[DFT (r2SCAN)] Ca-La-Pt compound CaLa2Pt2 [#127], (100) face, 11.9 Å thick: work function Φ = 2.76 eV
[DFT-PBEsol] MnHgTe2 (manganese mercury telluride) [#166] (remark: without LO-TO splitting): top zone-centre optical mode = 234 cm⁻¹
[hybrid DFT (HSE06)] Pd-In compound Pd3In [#59], Hg-on-In substitution (Hg_In), on 1 of 8 sublattice sites: mean density of states in a window of roughly ±0.4 eV centred on E_F = 0.290 states/eV per atom
[DFT-PBEsol] Sr3TiCr2O9 (strontium titanium chromium oxide) [#156], neutral O monovacancy (V_O) (next to 2 Cr), vs. pure elements, 45 atoms/cell: formation energy E_f = 3.37 eV
[r2SCAN+D3(BJ)-ATM] In7AlAs8 [R3m]: calculated largest gap near E_F = 0.274 eV, calculated HOMO-LUMO gap = 0.274 eV
[DFT-PBEsol] Ti2CrIr [P4/mmm], Pt substituting for Ir, 1 in 8: ΔE_sub = 0.21 eV
[HSE03] Ir-Pt compound Ir3Pt [#166]: calculated E_g = 0.00 eV
[DFT-PBEsol] Fe-Co-Ni compound Fe2Co3Ni2 [#160], Rh-on-Co substitution (Rh_Co) (next to 9 Co and 3 Fe), 8.33% Rh doping: mean density of states in a window of roughly ±0.4 eV centred on E_F = 1.220 states/eV per atom, spin polarisation near the Fermi level = -39.29 %, net magnetic moment of the simulation cell (spin only) = 43.36 μB, highest spin magnetic moment among all atomic sites = 2.497 μB
[SOGGA] V-W compound V9W [#11], (010) face, 4.2 Å thick: work function Φ = 4.69 eV
[DFT (r2SCAN)] Au-Sn compound Au8Sn [#139] (remark: doubtful: the k-mesh, or the interpolation on it, may be too coarse): a-axis length = 8.918 Å, c-axis lattice parameter = 4.102 Å
[MACE-MPA-0 (machine-learned potential)] Ti-Mn-In compound Ti5Mn3In [#44]: E_form = -0.17 eV atom⁻¹
[BEEF-vdW] Rh3Al [I4/mmm], (100) surface, 5.7 Å film (remark: doubtful: it includes the strain energy of another functional's geometry): surface energy per unit area = 2.23 J/m2